| Compound | System | Method | Remark | Result |
|---|---|---|---|---|
| amorphous SiO2 with 4.1 OH per nm² | reaction Ru(tmm)(CO)3 → Ru(tmm)(CO)2* + CO (Ru(tmm)(CO)3 = tricarbonyl(trimethylenemethane)ruthenium) at a full inhibitor layer of trimethoxy(phenyl)silane (bound by SiPh(OMe)3 + H* → SiC8H11O2* + CH4O; 2.1 per nm²), less one molecule per cell,, 1.45 nm² cell, gas at 10 Pa | transition-state theory on HSE06-D3(BJ)//r2SCAN+rVV10 | not checked against measurements; an unconfirmed saddle; one patch of a glass that a learned potential made; the reference layer relaxed to a lower form; the slab has a lower form; with estimated vibrations | log₁₀ of the net reaction rate per surface site (s⁻¹) at 150 °C, side reactions ignored -13.6; log₁₀ of the net reaction rate per surface site (s⁻¹) at 250 °C, side reactions ignored -11.3; log₁₀ of the net reaction rate per surface site (s⁻¹) at 350 °C, side reactions ignored -9.8 |
| amorphous Si3N4 with surface densities of 4.3 NH2 and 4.3 NH per nm² | reaction [C2H3O2]* + MoCl5 → Cl* + [C2H3O2]MoCl4 at a full inhibitor layer of acetic acid (bound by AcOH + NH2* → C2H3O2* + NH3; 4.3 per nm²), less one molecule per cell,, 10 Pa gas pressure, 1.16 nm² cell | transition-state theory on HSE06-D3(BJ)//r2SCAN+rVV10 | not checked against measurements; its edge-sharing tetrahedra may be unusually reactive; its electronic state is in doubt; one patch of a glass that a learned potential made; the slab has a lower form; with estimated vibrations | log₁₀ of the net reaction rate per surface site (s⁻¹) at 250 °C, side reactions ignored -12.2; log₁₀ of the net reaction rate per surface site (s⁻¹) at 400 °C, side reactions ignored -10.0; log₁₀ of the net reaction rate per surface site (s⁻¹) at 550 °C, side reactions ignored -8.5 |